Simulation summary

Q: What does r²SCAN+D3(BJ)-ATM give for P substituting for C (PC) in a sheet of Sc₄C₂F₃ (1/8 substitution) (remark: doubtful)?
A: The vacuum work function is 3.59 eV.

Task: estimate the r2SCAN result for a neutral N interstitial in MgRhCu2 (space group P4/mmm) (32-atom cell).
Answer: density of states N(E) averaged over approximately EF ± 0.4 eV 0.389 states/eV per atom

Q: What does optB88-vdW give for P substituting for N (2-fold site) in AgC2N2H4S (space group P-1) (1 in 12)?
A: The calculated max. energy gap near EF is 2.409 eV and the calculated HOMO-LUMO energy gap ΔEHL is 2.409 eV.

Q: What does PBEsol give for IrNi3CuAl5 (space group P4mm)?
A: The density of states N(E) averaged over approximately EF ± 0.4 eV is 0.332 states/eV per atom.

Q: What does r²SCAN+D3(BJ) give for SrCuF₄ (space group I4/mcm)?
A: The maximum local spin moment is 0.774 Bohr magnetons.

Task: estimate the r2SCAN result for a neutral H interstitial in Ba2CoSi2O7 (space group C2/c) (24-atom cell).
Answer: total magnetization of the cell 5 Bohr magnetons and maximum local spin moment 2.538 Bohr magnetons

Task: estimate the PET-OMat-S (machine-learned potential) result for Co₂Sb₃ (space group R3̄c) (remark: without LO-TO splitting).
Answer: highest phonon wavenumber at q = 0 (without LO–TO splitting) 241 cm⁻¹

Task: estimate the PBEsol result for the (101̄0) surface plane of CoPtF₆ (space group R3̄) (t_film = 5.8 Å).
Answer: surface formation energy 0.46 J/m2

Q: What does TM give for a (100)-oriented slab of Ta₃WMo₂ (slab thickness of about 9 Å, indexed in the ordered cell, Mo atoms nearest the surface replaced with Ru) (remark: doubtful)?
A: The density of states N(E) averaged over approximately EF ± 0.2 eV is 0.797 states/eV per atom.

Task: estimate the LDA result for FeRhPd (space group P4/nmm).
Answer: net magnetic moment μ 1.00 μ_B/atom

Task: estimate the PBEsol result for the (010) surface plane of CrGa₂Sb₂ (space group Ibam) (t_film = 17.5 Å).
Answer: net magnetic moment μ 0.39 μ_B/atom

Task: estimate the PBEsol result for silicon carbide (SiC) (space group P4₂/mnm).
Answer: bulk modulus B0 206 GPa
Experiment gives SiC (cubic, F-43m) a bulk modulus of 210 GPa (polycrystal, 293 K).

Task: estimate the r2SCAN result for Ca3PdIn3Sn2 (space group P-62m).
Answer: cell length a 7.615 Å, cell parameter along the c axis 4.537 Å, density 5.892 g cm⁻³, average nearest-neighbor distance ⟨dNN⟩ 2.979 Å and closest atom–atom distance 2.889 Å

Q: What does PBEsol give for the (112̄0) surface plane of SrIrZnSn (space group R3m) (t_film = 6.6 Å)?
A: The surface formation energy is 1.03 J/m2.

Q: What does PBEsol give for GdPd₄In (space group F4̄3m)?
A: The net magnetic moment μ is 1.17 μ_B/atom.

Task: estimate the PET-OMat-S (machine-learned potential) result for MoCo₃Si₂Ge₂ (space group P1).
Answer: atomic volume 12.9 Å^3/atom